According to optB86b-vdW, a BP/WSSe heterobilayer (BP above, WSSe ordered S–W–Se bottom to top) in the AbA Ac stacking (bottom-up stacking notation, uppercase anions, strained into a commensurate 1×1 cell) (remark: not checked against measurements; sensitive to the choice of valence shells) has an energy vs. the AbA Ba stacking of 28.18 meV per unit cell and an interlayer spacing d (between the facing atomic planes) of 3.777 angstrom.
According to r2SCAN ΔSCF on r2SCAN+rVV10 geometries, a C atom (in C6H16HfN2; bonded to 3 H and C; 2.7 Å above the adsorbate-free surface's top heavy atom) of the adsorbed product of the step O-H* + O-Hf(NEtMe)3* → (O)2Hf(NEtMe)2* + HNEtMe (earlier: Hf(NEtMe)4 binds at O-H and loses NEtMe as HNEtMe) on am-InGaZnO$_{4}$ with a surface OH concentration of 6.9 per nm² (surface coverage 0.86 nm⁻²) (remark: its lab check passed, but had no case like this; one small patch, and a learned potential made the glass; the surface is metastable, as it has a lower form; the product may have lower forms) has a C 1s binding energy (referenced to the vacuum level of the adsorbate-free surface, calibrated to one measured line) of 290.35 eV.
At the binary-encounter-Bethe (BEB) theory on Hartree-Fock orbitals with an ωB97M-V threshold level, gaseous Mg(OAc)2 (name: bis(acetato)magnesium) (remark: not checked against measurements) shows a ⟨σ$_{ion}$ v⟩ for Maxwellian electrons at kT_e = 2 eV of 1.4e-16 m³/s and a ⟨σ$_{ion}$ v⟩ for Maxwellian electrons at kT_e = 3 eV of 1.6e-15 m³/s.
At the r2SCAN with a full core hole level, an O atom (of a hydroxyl; neighbours Ga at 1.92 Å (which has 5 O), In at 2.10 Å (5 O); H at 0.971 Å; 0.97 Å from the defect) at interstitial H (charge +1; as a hydroxyl; nearest metals Ga at 2.4 Å, In at 2.6 Å, Ga at 3.1 Å, Ga at 3.2 Å and In at 3.2 Å) in In-Ga-O in the amorphous phase (In:Ga at. ratio 1:2) (1 eV smearing, energy calibration from the experimental ZnO peak position) (remark: not checked against measurements; a learned potential made the glass; includes a lasting rearrangement of the glass) shows an O K-edge XAS cross section at the maximum of the sole peak of 1.84 Mb.
At the DD-PBE0 on HSE06 geometries level, Be at the Ga position complexed with the F interstitial in α-gallium mononitride (charge -1, spin 1/2, about Cs symmetry, nucleus: N with 4 Ga at 1.92 to 1.97 Å, 2.64 Å from the atom with the most spin) shows a ¹⁴N isotropic hyperfine coupling constant of 17.1 MHz, a dipolar hyperfine coupling T of ¹⁴N (A∥ = A$_{iso}$ + 2T) of 4.19 MHz, an e²Qq/h (¹⁴N) of -0.41 MHz and a local spin population from Voronoi analysis of 0.077 electrons.
At the HSE06 level, Hf at the Al position complexed with N at the O position in θ-aluminium oxide (charge -1, spin 1/2, on the Al site with 6 O at a mean 1.93 Å and the O site with 4 Al at a mean 1.93 Å, about Cs symmetry, nucleus: Al with 6 O at 1.83 to 2.02 Å, 4.44 Å from the atom with the most spin) (remark: the isotropic part lacks core polarization) shows a smallest-magnitude principal component of A(²⁷Al) of 37.2 MHz, an intermediate-magnitude principal value of the ²⁷Al hyperfine tensor of 37.4 MHz and a ²⁷Al principal hyperfine constant A$_{ii}$ (largest in magnitude) of 42.3 MHz.
According to HSE06-D3(BJ)//r2SCAN+rVV10 with a CCSD(T) cluster correction, the reaction SnCl2(g) + H* → SnHCl2* (insertion in a surface bond) at a surface Sn atom next to Ge on H-terminated Ge(001)-(2×1) (2.56 nm² surface cell) (remark: not checked against measurements) has an activation barrier relative to the adsorbed state of 1.32 eV, a transition-state energy relative to the separated reactants of 0.46 eV, a reverse barrier height E$_{b}$,rev of 1.34 eV and an energetic span δE, max(E$_{j}$ − E$_{i}$) with state j after state i of 1.32 eV.
At the rev-vdW-DF2 level, SiH2Cl adsorbed on Si-terminated C54-TiSi2(111) precovered with 3.9 (Cp) per nm² (surface cell area 1.82 nm²) (remark: the layer has a lower arrangement that the search missed) shows a shortest bond from adsorbate Si to surface Si of 2.28 angstrom, a smallest bond length between Si of the adsorbate and Ti of the surface of 2.83 angstrom, a smallest bond length between H of the adsorbate and Ti of the surface of 1.93 angstrom, a longest intra-adsorbate Si-H bond length of 1.57 angstrom and a Si–Cl bond length in the adsorbate of 2.09 angstrom.